First-principles data

HSE predicts that F at an interstitial site adjacent to Sn on the Ga site in GaN (gallium nitride) (charge +1, spin 1/2, about C1 symmetry, nucleus: Ga with 4 N at 1.92 to 1.97 Å, 1.94 Å from the atom with the most spin) has a ⁶⁹Ga quadrupole coupling constant of -16.3 MHz, an asymmetry parameter of the electric-field-gradient (EFG) tensor of 0.76, a Voronoi spin population of the atom of -0.007 electrons, a net s-electron spin within the atom's projector augmented-wave sphere of -0.004 electrons, a N_p↑ − N_p↓ in the atom's PAW sphere of -0.010 electrons and an atomic d spin population ρ_d (PAW sphere) of 0.004 electrons.